DFT (PBEsol) run on tetragonal Mg2Hg2Sr [I4/mmm, tetragonal] finished: formation energy = -0.42 eV/atom
r2SCAN meta-GGA run on Ti3Mo2Rh [P4/mmm] finished: formation energy = -0.37 eV/atom
DFT (PBEsol) run on tetragonal InSrN [P4/nmm, tetragonal] finished: formation energy = -0.52 eV/atom
MACE-MPA-0 (machine-learned potential) run on cubic NbAlCa2O6 [Fm-3m, cubic] finished: formation energy = -3.06 eV/atom